DFT results

compound & space group & theory & result \\
\hline
C14 ScFe$_2$ & P6$_3$/mmc, #194 & BEEF-vdW & spin moment of Sc 0.55 μB; spin moment of Fe 2.11 μB \\
C15 ScNi$_2$ & - & HSE06 hybrid DFT & spin moment of Sc 0.28 μB; spin moment of Ni 0.29 μB \\